{"formula": "hydroxyl-terminated hexagonal La₂O₃(0001) with a surface OH density of 10.0 nm⁻²", "case": "reaction O-AlEt2* + H2O → O-AlEt(OH)* + C2H6 (co-reactant's ligand exchange; following O-H* + AlEt3 → O-AlEt2* + C2H6; the grafted Al is bonded to one O and one OH of the surface), 1.20 nm² cell", "xc": "r²SCAN+rVV10", "remark": "the saddle covers only a later part of the step", "net Bader charge of the reacting Al atom at the saddle point [e]": 2.50, "net Bader charge of the reacting C atom at the saddle point [e]": -0.46}